Simulation summary

crystal  case  theory  remark  result
bond-breaking attack by aqueous HF, with H3PO4 present, on the Si–O bond of the low-k SiOCH model cluster Si(CH3)2(OH)–OSiH3  3 further explicit waters, etchant at 1 mol/L, its parts already together, associative path  ωB97M-V/SMD//B3LYP-D4  this method missed its lab check; the change with temperature is unreliable  Gibbs energy barrier at 80 °C (largest rise from the reactants or any minimum reached first) 85.4 kJ/mol; log10 of the Eyring rate per bond in s⁻¹ (80 °C, 1 mol/L of preassociated etchant) 0.2; Gibbs energy barrier at 160 °C (largest rise from the reactants or any minimum reached first) 101.7 kJ/mol; log10 of the Eyring rate per bond in s⁻¹ (160 °C, 1 mol/L of preassociated etchant) 0.7
the aqueous cleavage of the Hf-O bond of Hf(OH)3-OY(OH)2(H2O) (a cluster model of doped or mixed HfO2) by acid hydrolysis with H3O⁺  3 further explicit waters, etchant at 1 mol/L, hydrolysis  ωB97M-V/SMD//B3LYP-D4  this method missed its lab check; the change with temperature is unreliable; the metal has fewer neighbors than in many solids, so may react far more easily than its film; the metal may hold too few waters; ωB97M-V's barriers on metals are below measured ones; forms with a further bridge, which can be much lower, were left out  Gibbs energy barrier at 80 °C (largest rise from the reactants or any minimum reached first) 53.1 kJ/mol; log10 of the Eyring rate per bond in s⁻¹ (80 °C, 1 mol/L of etchant) 5.0; Gibbs energy barrier at 160 °C (largest rise from the reactants or any minimum reached first) 53.3 kJ/mol; log10 of the Eyring rate per bond in s⁻¹ (160 °C, 1 mol/L of etchant) 6.5
Si-C bond cleavage of the SiF3-C6H5 cluster by F⁻ in aqueous solution (pristine or plasma-exposed low-k film model)  3 further explicit waters, etchant at 1 mol/L, associative path  ωB97M-V/SMD//B3LYP-D4  this method missed its lab check; the change with temperature is unreliable  Gibbs energy barrier at 80 °C (largest rise from the reactants or any minimum reached first) 119.1 kJ/mol; log10 of the Eyring rate per bond in s⁻¹ (80 °C, 1 mol/L of etchant) -4.7
the aqueous cleavage of the Si-O bond of Si(CH3)2(OH)-OH (a cluster model of a low-k organosilicate) by acid hydrolysis with H3O⁺  3 further explicit waters, etchant at 1 mol/L, associative path  ωB97M-V/SMD//B3LYP-D4  this method missed its lab check; the change with temperature is unreliable; probably too high, as the hydronium must stay beside the bond  Gibbs energy barrier at 80 °C (largest rise from the reactants or any minimum reached first) 84.5 kJ/mol; log10 of the Eyring rate per bond in s⁻¹ (80 °C, 1 mol/L of etchant) 0.4; Gibbs energy barrier at 160 °C (largest rise from the reactants or any minimum reached first) 99.9 kJ/mol; log10 of the Eyring rate per bond in s⁻¹ (160 °C, 1 mol/L of etchant) 0.9
the aqueous oxidation of the Si-C bond of Si(OH)F2-CH2SiH3 (a cluster model of SiC or SiCO) by peracetic acid  3 further explicit waters, etchant at 1 mol/L, multistep oxidation  ωB97M-V/SMD//B3LYP-D4  this method missed its lab check; the change with temperature is unreliable; probably too high, as this functional overestimates saddles with a long O-O bond  Gibbs energy barrier at 80 °C (largest rise from the reactants or any minimum reached first) 134.5 kJ/mol; log10 of the Eyring rate per bond in s⁻¹ (80 °C, 1 mol/L of etchant) -7.0
the aqueous cleavage of the Si-O bond of Si(NH2)3-OSiH3 (a cluster model of silicon oxynitride) by OH⁻ with N(CH3)4⁺  3 further explicit waters, etchant at 1 mol/L, its parts already together, associative path  ωB97M-V/SMD//B3LYP-D4  this method missed its lab check; the change with temperature is unreliable  Gibbs energy barrier at 80 °C (largest rise from the reactants or any minimum reached first) 68.3 kJ/mol; log10 of the Eyring rate per bond in s⁻¹ (80 °C, 1 mol/L of preassociated etchant) 2.8
the aqueous oxidation of the Si-H bond of SiH(GeH3)2-H (a cluster model of SiGe) by ClO⁻  3 further explicit waters, etchant at 1 mol/L, multistep oxidation  ωB97M-V/SMD//B3LYP-D4  this method missed its lab check; the change with temperature is unreliable; only the oxidant's O transfer was searched, and its Cl transfer may be much faster  Gibbs energy barrier at 80 °C (largest rise from the reactants or any minimum reached first) 110.4 kJ/mol; log10 of the Eyring rate per bond in s⁻¹ (80 °C, 1 mol/L of etchant) -3.5
OH⁻-induced Si-H bond rupture in the Si(CH3)3-H cluster of hydrogen-rich SiC or SiCO in water  3 further explicit waters, etchant at 1 mol/L, associative path  ωB97M-V/SMD//B3LYP-D4  this method missed its lab check; the change with temperature is unreliable  Gibbs energy barrier at 80 °C (largest rise from the reactants or any minimum reached first) 89.3 kJ/mol; log10 of the Eyring rate per bond in s⁻¹ (80 °C, 1 mol/L of etchant) -0.3
Si–N bond cleavage in SiF3-NHBH2 (a cluster model of SiBN) by OH⁻ in aqueous solution  3 further explicit waters, etchant at 1 mol/L, associative path  ωB97M-V/SMD//B3LYP-D4  this method missed its lab check; the change with temperature is unreliable; ωB97M-V's Si-N barriers are far below those from measured etch rates  Gibbs energy barrier at 80 °C (largest rise from the reactants or any minimum reached first) 100.0 kJ/mol; log10 of the Eyring rate per bond in s⁻¹ (80 °C, 1 mol/L of etchant) -1.9
reaction of H3O⁺(aq) with the WO3 model cluster WO2(OH)-OWO2OH that hydrolyzes the W–O bond  1 further explicit water, etchant at 1 mol/L, hydrolysis  ωB97M-V/SMD//B3LYP-D4  this method missed its lab check; the change with temperature is unreliable; rough, as its top isn't a saddle; the metal has fewer neighbors than in many solids, so may react far more easily than its film; the metal may hold too few waters; with so few waters the barrier may be far off; ωB97M-V's barriers on metals are below measured ones; forms with a further bridge, which can be much lower, were left out  Gibbs energy barrier at 80 °C (largest rise from the reactants or any minimum reached first) 52.9 kJ/mol; log10 of the Eyring rate per bond in s⁻¹ (80 °C, 1 mol/L of etchant) 5.0; Gibbs energy barrier at 160 °C (largest rise from the reactants or any minimum reached first) 67.3 kJ/mol; log10 of the Eyring rate per bond in s⁻¹ (160 °C, 1 mol/L of etchant) 4.8
the aqueous cleavage of the Si-Si bond of SiH(OH)-SiH2 in the ring SiH(OH)(SiH2)5 (a cluster model of amorphous silicon) by F⁻  3 further explicit waters, etchant at 1 mol/L, associative path  ωB97M-V/SMD//B3LYP-D4  this method missed its lab check; the change with temperature is unreliable; rough, as its top isn't a saddle  Gibbs energy barrier at 80 °C (largest rise from the reactants or any minimum reached first) 55.4 kJ/mol; log10 of the Eyring rate per bond in s⁻¹ (80 °C, 1 mol/L of etchant) 4.7
Y–O bond cleavage in YCl2(H2O)-OY(OH)2(H2O) (a cluster model of Y2O3) by OH⁻ in aqueous solution  3 further explicit waters, etchant at 1 mol/L, hydrolysis  ωB97M-V/SMD//B3LYP-D4  this method missed its lab check; the change with temperature is unreliable; the metal has fewer neighbors than in many solids, so may react far more easily than its film; the metal may hold too few waters; ωB97M-V's barriers on metals are below measured ones; forms with a further bridge, which can be much lower, were left out  Gibbs energy barrier at 80 °C (largest rise from the reactants or any minimum reached first) 48.0 kJ/mol; log10 of the Eyring rate per bond in s⁻¹ (80 °C, 1 mol/L of etchant) 5.8
the aqueous oxidation of the Si-Ge bond of SiH(GeH3)2-GeH3 (a cluster model of SiGe) by H2O2 with F⁻  3 further explicit waters, etchant at 1 mol/L, its parts already together, multistep oxidation  ωB97M-V/SMD//B3LYP-D4  this method missed its lab check; the change with temperature is unreliable; ωB97M-V's barriers for Ge and SiGe are far above those from measured etch rates  Gibbs energy barrier at 80 °C (largest rise from the reactants or any minimum reached first) 119.6 kJ/mol; log10 of the Eyring rate per bond in s⁻¹ (80 °C, 1 mol/L of preassociated etchant) -4.8
H3PO4-induced splitting of Y(OH)F(H2O)-OY(OH)2(H2O) (Y2O3 model cluster) at its Y–O bond under aqueous conditions  3 further explicit waters, etchant at 1 mol/L, a path on which the metal first binds the new group  ωB97M-V/SMD//B3LYP-D4  this method missed its lab check; the change with temperature is unreliable; the vibrations don't confirm a saddle; the metal has fewer neighbors than in many solids, so may react far more easily than its film; the metal may hold too few waters; ωB97M-V's barriers on metals are below measured ones; forms with a further bridge, which can be much lower, were left out  Gibbs energy barrier at 80 °C (largest rise from the reactants or any minimum reached first) 42.3 kJ/mol; log10 of the Eyring rate per bond in s⁻¹ (80 °C, 1 mol/L of etchant) 6.6; Gibbs energy barrier at 160 °C (largest rise from the reactants or any minimum reached first) 44.7 kJ/mol; log10 of the Eyring rate per bond in s⁻¹ (160 °C, 1 mol/L of etchant) 7.6
aqueous cleavage of the Ge-Ge bond of Ge(OH)-Ge at a corner of a ten-atom cage cut from germanium and capped with H, as on a (111) face (a cluster model of germanium) by water  3 further explicit waters, in pure water, associative path  ωB97M-V/SMD//B3LYP-D4  this method missed its lab check; the change with temperature is unreliable; ωB97M-V's barriers for Ge and SiGe are far above those from measured etch rates  Gibbs energy barrier at 80 °C (largest rise from the reactants or any minimum reached first) 149.0 kJ/mol; log10 of the Eyring rate per bond in s⁻¹ (80 °C, in pure water) -9.2; Gibbs energy barrier at 160 °C (largest rise from the reactants or any minimum reached first) 163.0 kJ/mol; log10 of the Eyring rate per bond in s⁻¹ (160 °C, in pure water) -6.7
the aqueous cleavage of the Si-N bond of SiF3-NHBH2 (a cluster model of SiBN) by acid hydrolysis with H3O⁺  3 further explicit waters, etchant at 1 mol/L, associative path  ωB97M-V/SMD//B3LYP-D4  this method missed its lab check; the change with temperature is unreliable; probably too high, as the hydronium must stay beside the bond; ωB97M-V's Si-N barriers are far below those from measured etch rates  Gibbs energy barrier at 80 °C (largest rise from the reactants or any minimum reached first) 98.8 kJ/mol; log10 of the Eyring rate per bond in s⁻¹ (80 °C, 1 mol/L of etchant) -1.7; Gibbs energy barrier at 160 °C (largest rise from the reactants or any minimum reached first) 113.7 kJ/mol; log10 of the Eyring rate per bond in s⁻¹ (160 °C, 1 mol/L of etchant) -0.8
Zr–N bond breaking by HF2⁻(aq) in the Zr(OH)3-NHZr(OH)3 cluster model of an oxidized Zr nitride surface  3 further explicit waters, etchant at 1 mol/L, a path on which the metal first binds the new group  ωB97M-V/SMD//B3LYP-D4  this method missed its lab check; the change with temperature is unreliable; the metal has fewer neighbors than in many solids, so may react far more easily than its film; the metal may hold too few waters; ωB97M-V's barriers on metals are below measured ones; forms with a further bridge, which can be much lower, were left out  Gibbs energy barrier at 80 °C (largest rise from the reactants or any minimum reached first) 65.0 kJ/mol; log10 of the Eyring rate per bond in s⁻¹ (80 °C, 1 mol/L of etchant) 3.2
the aqueous cleavage of the Ge-Ge bond of GeH2(OH)-GeH3 (a cluster model of germanium) by acid hydrolysis with H3O⁺  3 further explicit waters, etchant at 1 mol/L, direct path with no adduct  ωB97M-V/SMD//B3LYP-D4  this method missed its lab check; the change with temperature is unreliable; probably too high, as the hydronium must stay beside the bond; ωB97M-V's barriers for Ge and SiGe are far above those from measured etch rates  Gibbs energy barrier at 80 °C (largest rise from the reactants or any minimum reached first) 191.1 kJ/mol; log10 of the Eyring rate per bond in s⁻¹ (80 °C, 1 mol/L of etchant) -15.4; Gibbs energy barrier at 160 °C (largest rise from the reactants or any minimum reached first) 206.2 kJ/mol; log10 of the Eyring rate per bond in s⁻¹ (160 °C, 1 mol/L of etchant) -11.9
aqueous-phase reaction of HF2⁻ and NH4⁺ with the silicon cluster model SiH2F-SiH3 that breaks the Si–Si bond  3 further explicit waters, etchant at 1 mol/L, its parts already together, associative path  ωB97M-V/SMD//B3LYP-D4  this method missed its lab check; the change with temperature is unreliable  Gibbs energy barrier at 80 °C (largest rise from the reactants or any minimum reached first) 81.0 kJ/mol; log10 of the Eyring rate per bond in s⁻¹ (80 °C, 1 mol/L of preassociated etchant) 0.9
HF-induced splitting of Ge(OH)3-OGe(OH)3 (GeO2 model cluster) at its Ge–O bond under aqueous conditions  2 further explicit waters, etchant at 1 mol/L, associative path  ωB97M-V/SMD//B3LYP-D4  this method missed its lab check; the change with temperature is unreliable  Gibbs energy barrier at 80 °C (largest rise from the reactants or any minimum reached first) 52.5 kJ/mol; log10 of the Eyring rate per bond in s⁻¹ (80 °C, 1 mol/L of etchant) 5.1
HF-induced splitting of Hf(OH)3-OHf(OH)3 (HfO2 model cluster) at its Hf–O bond under aqueous conditions  no further explicit waters, etchant at 1 mol/L, a path on which the metal first binds the new group  ωB97M-V/SMD//B3LYP-D4  this method missed its lab check; the change with temperature is unreliable; the metal has fewer neighbors than in many solids, so may react far more easily than its film; the metal may hold too few waters; ωB97M-V's barriers on metals are below measured ones; forms with a further bridge, which can be much lower, were left out  Gibbs energy barrier at 80 °C (largest rise from the reactants or any minimum reached first) 69.6 kJ/mol; log10 of the Eyring rate per bond in s⁻¹ (80 °C, 1 mol/L of etchant) 2.6
reaction of H3O⁺(aq) with the SiO2 model cluster Si(OSiH3)(OH)2-OSiH3 that hydrolyzes the Si–O bond  no further explicit waters, etchant at 1 mol/L, associative path  ωB97M-V/SMD//B3LYP-D4  this method missed its lab check; the change with temperature is unreliable; with so few waters the barrier may be far off  Gibbs energy barrier at 80 °C (largest rise from the reactants or any minimum reached first) 81.1 kJ/mol; log10 of the Eyring rate per bond in s⁻¹ (80 °C, 1 mol/L of etchant) 0.9; Gibbs energy barrier at 160 °C (largest rise from the reactants or any minimum reached first) 90.5 kJ/mol; log10 of the Eyring rate per bond in s⁻¹ (160 °C, 1 mol/L of etchant) 2.0
attack of aqueous F⁻, accompanied by NH4⁺, on SiGe (modeled by the Ge(OH)3-SiH3 cluster) with rupture of the Ge–Si bond  3 further explicit waters, etchant at 1 mol/L, its parts already together, associative path  ωB97M-V/SMD//B3LYP-D4  this method missed its lab check; the change with temperature is unreliable; ωB97M-V's barriers for Ge and SiGe are far above those from measured etch rates  Gibbs energy barrier at 80 °C (largest rise from the reactants or any minimum reached first) 158.5 kJ/mol; log10 of the Eyring rate per bond in s⁻¹ (80 °C, 1 mol/L of preassociated etchant) -10.6
Nb–N bond breaking by OH⁻(aq) in the NbO(OH)2-NHNbO(OH)2 cluster model of an oxidized Nb nitride surface  3 further explicit waters, etchant at 1 mol/L, hydrolysis  ωB97M-V/SMD//B3LYP-D4  this method missed its lab check; the change with temperature is unreliable; the metal has fewer neighbors than in many solids, so may react far more easily than its film; the metal may hold too few waters; ωB97M-V's barriers on metals are below measured ones; forms with a further bridge, which can be much lower, were left out  Gibbs energy barrier at 80 °C (largest rise from the reactants or any minimum reached first) 25.0 kJ/mol; log10 of the Eyring rate per bond in s⁻¹ (80 °C, 1 mol/L of etchant) 9.2
the aqueous cleavage of the Si-O bond of Si(OH)2F-OSiH3 (a cluster model of SiO2) by HF2⁻  1 further explicit water, etchant at 1 mol/L, associative path  ωB97M-V/SMD//B3LYP-D4  this method missed its lab check; the change with temperature is unreliable; with so few waters the barrier may be far off  Gibbs energy barrier at 80 °C (largest rise from the reactants or any minimum reached first) 41.6 kJ/mol; log10 of the Eyring rate per bond in s⁻¹ (80 °C, 1 mol/L of etchant) 6.7
cleavage of the In–O bond of In(OH)2(H2O)–OSi(OH)3, a molecular model of indium silicate, by H2O2 in aqueous solution with retention of the O–O linkage  3 further explicit waters, etchant at 1 mol/L, a path on which the metal first binds the new group  ωB97M-V/SMD//B3LYP-D4  this method missed its lab check; the change with temperature is unreliable; a structure keeps a stray imaginary mode; the metal has fewer neighbors than in many solids, so may react far more easily than its film; the metal may hold too few waters; ωB97M-V's barriers on metals are below measured ones; forms with a further bridge, which can be much lower, were left out  Gibbs energy barrier at 80 °C (largest rise from the reactants or any minimum reached first) 43.8 kJ/mol; log10 of the Eyring rate per bond in s⁻¹ (80 °C, 1 mol/L of etchant) 6.4
NH3-induced Si–Si bond scission in the silicon model cluster Si(SiH3)2(OH)–SiH3 in the aqueous phase  3 further explicit waters, etchant at 1 mol/L, associative path  ωB97M-V/SMD//B3LYP-D4  this method missed its lab check; the change with temperature is unreliable; rough, as its top isn't a saddle  Gibbs energy barrier at 80 °C (largest rise from the reactants or any minimum reached first) 128.4 kJ/mol; log10 of the Eyring rate per bond in s⁻¹ (80 °C, 1 mol/L of etchant) -6.1
the aqueous cleavage of the Ge-Si bond of Ge(SiH3)3-SiH3 (a cluster model of SiGe) by HF2⁻ with NH4⁺  3 further explicit waters, etchant at 1 mol/L, its parts already together, direct path with no adduct  ωB97M-V/SMD//B3LYP-D4  this method missed its lab check; the change with temperature is unreliable; ωB97M-V's barriers for Ge and SiGe are far above those from measured etch rates  Gibbs energy barrier at 80 °C (largest rise from the reactants or any minimum reached first) 192.5 kJ/mol; log10 of the Eyring rate per bond in s⁻¹ (80 °C, 1 mol/L of preassociated etchant) -15.6
the aqueous cleavage of the Si-O bond of Si(GeH3)3-OH (a cluster model of SiGe) by HF  3 further explicit waters, etchant at 1 mol/L, associative path  ωB97M-V/SMD//B3LYP-D4  this method missed its lab check; the change with temperature is unreliable  Gibbs energy barrier at 80 °C (largest rise from the reactants or any minimum reached first) 73.1 kJ/mol; log10 of the Eyring rate per bond in s⁻¹ (80 °C, 1 mol/L of etchant) 2.1
HF-assisted aqueous H2O2 oxidation of Si-H in the Si(OSiH3)(SiH3)2-H model cluster of native silicon oxide  3 further explicit waters, etchant at 1 mol/L, its parts already together, multistep oxidation  ωB97M-V/SMD//B3LYP-D4  this method missed its lab check; the change with temperature is unreliable  Gibbs energy barrier at 80 °C (largest rise from the reactants or any minimum reached first) 125.4 kJ/mol; log10 of the Eyring rate per bond in s⁻¹ (80 °C, 1 mol/L of preassociated etchant) -5.7
Si–Ge oxidation by ClO⁻(aq) in SiGe modeled as the SiH(GeH3)2-GeH3 cluster  3 further explicit waters, etchant at 1 mol/L, multistep oxidation  ωB97M-V/SMD//B3LYP-D4  this method missed its lab check; the change with temperature is unreliable; only the oxidant's O transfer was searched, and its Cl transfer may be much faster; ωB97M-V's barriers for Ge and SiGe are far above those from measured etch rates  Gibbs energy barrier at 80 °C (largest rise from the reactants or any minimum reached first) 76.1 kJ/mol; log10 of the Eyring rate per bond in s⁻¹ (80 °C, 1 mol/L of etchant) 1.6
the aqueous cleavage of the Si-O bond of Si(OH)F2-OSi(OH)3 (a cluster model of SiO2) by HF with HCl  3 further explicit waters, etchant at 1 mol/L, its parts already together, associative path  ωB97M-V/SMD//B3LYP-D4  this method missed its lab check; the change with temperature is unreliable  Gibbs energy barrier at 80 °C (largest rise from the reactants or any minimum reached first) 47.8 kJ/mol; log10 of the Eyring rate per bond in s⁻¹ (80 °C, 1 mol/L of preassociated etchant) 5.8